Computed values

## D022 tantalum trialuminide (100) surface, 5.8 Å thick film
PBEsol results
remark: doubtful: it includes the strain energy of another functional's geometry
surface energy: 2.18 J/m2